surface reaction RhCl(PF3)2(ads) + H(ads) → Rh(PF3)2(ads) + HCl(ads) on Rh(111) bearing 5.1 preadsorbed H per nm², 1.57 nm² cell; optB88-vdW//rev-vdW-DF2 (remark: the same calculation in rev-vdW-DF2 missed its lab check on clean surfaces' barriers; it may split as it lands; the barrier may be too low, as DFT didn't follow the whole path; DFT didn't follow the whole path); activation barrier from reactants adsorbed at infinite separation 1.37 eV
the reaction Ir(EtCp)(cod)* + O* → Ir(cyclo[C(CH2CH2)CHCHCHCH])(cod)* + OH* on Ir(100), cod: 1,5-cyclooctadiene; RPBE//rev-vdW-DF2 (remark: a lower path, on which other bonds change too, may exist); activation barrier from reactants adsorbed at infinite separation 1.35 eV